DFT results

We ran SevenNet-0+D3(BJ) (machine-learned potential) on the neutral O vacancy (VO) (4-fold site) in CaBi2ZrO6 (calcium bismuth zirconium oxide) (R3) (30-atom supercell, elemental reference states) and found that its formation energy E_f is 4.6 eV.
We ran r²SCAN on a neutral interstitial Ne atom (Ne_{i}) in Y3Si4 (yttrium silicide) (Cmcm) (28-atom simulation cell, Si-rich chemical potentials) and found that its formation energy E_f is 3.4 eV.
We ran PET-MAD-S 1.6 (machine-learned potential) on the neutral Mo vacancy (VMo) (next to 2 Mo, 4 Ta and 2 W) in Ta3W3Mo2 intermetallic (Amm2) (32-atom supercell, elemental reference states) and found that its formation energy E_f is 3.5 eV.
We ran r²SCAN on a neutral Si-on-Al antisite (SiAl) (4-fold site) in Sr2Pt4Al3Si (strontium platinum aluminum silicide) (C222) (30-atom supercell, elemental reference states) (remark: doubtful: it includes the strain energy of another functional's geometry) and found that its formation energy E_f is 0.3 eV.
When the neutral Tl vacancy (VTl) in CaTl2Br4 (calcium thallium bromide) (P-1) (35-atom supercell, elemental reference states) is calculated with LDA (remark: doubtful: it includes the strain energy of another functional's geometry), the formation energy E_f is 2.4 eV.
When a neutral interstitial B atom (B_{i}) in CoAl11 intermetallic (P-3m1) (48-atom simulation cell, Co-rich chemical potentials) is calculated with r²SCAN (remark: doubtful), the formation energy E_f is 1.1 eV.
We ran TM on a neutral Y interstitial in YCuZnAl2 (I4mm) (25-atom cell, from the pure elements) (remark: doubtful: it includes the strain energy of another functional's geometry) and found that its formation energy E_f is 4.2 eV.
When the neutral Ge vacancy (VGe) (site 3 of 3) in IrGe2 (iridium germanide) (C2/m) (36-atom simulation cell, Ge-rich chemical potentials) is calculated with rev-vdW-DF2 (remark: doubtful: it includes the strain energy of another functional's geometry), the formation energy E_f is 1.9 eV.
When the neutral In vacancy (VIn) (site 2 of 5) in In5GaAs2Sb4 (Pm) (24-atom supercell, elemental reference states) is calculated with LDA (remark: doubtful: it includes the strain energy of another functional's geometry), the formation energy E_f is 0.9 eV.
We ran r²SCAN on the neutral Ni vacancy (VNi) in ScNi2P2 (scandium nickel phosphide) (I4/mmm) (25-atom supercell, elemental reference states) and found that its formation energy E_f is 0.6 eV.
We ran PBEsol on the neutral Sb vacancy (VSb) in LaYAsSb (R3m) (28-atom supercell, elemental reference states) and found that its formation energy E_f is 2.7 eV.
We ran HSE06 on a neutral Au-on-Sn antisite (AuSn) (site 1 of 3) in Au4Ga3Sn3 intermetallic (P3m1) (40-atom supercell, elemental reference states) (remark: doubtful: it includes the strain energy of another functional's geometry) and found that its formation energy E_f is 0.2 eV.
We ran PET-OMAD-S+D3(BJ) (machine-learned potential) on a neutral S vacancy (site 1 of 2) in Hf3S4Se2 (P31m) (27-atom cell, from the pure elements) and found that its formation energy E_f is 3.8 eV.
We ran PBEsol on a neutral Nb interstitial (Nb_{i}) in Mg2Nb2O7 (magnesium niobium oxide) (P-1) (44-atom supercell, elemental reference states) and found that its formation energy E_f is 1.7 eV.
When a neutral N-on-C antisite (NC) in Nb2MoCN2 (P3m1) (24-atom supercell, elemental reference states) is calculated with HSE06 (remark: doubtful: it includes the strain energy of another functional's geometry), the formation energy E_f is -0.9 eV.
We ran MACE-MPA-0 (machine-learned potential) on a neutral K vacancy in KHg2AlS4 (I222) (32-atom cell, from the pure elements) and found that its formation energy E_f is 3.1 eV.